monoclinic Y2H2O2SeS in Pm was studied in r2SCAN, where its ⟨d⟩ from the Y site to its 3 NNs equals 2.357 angstrom.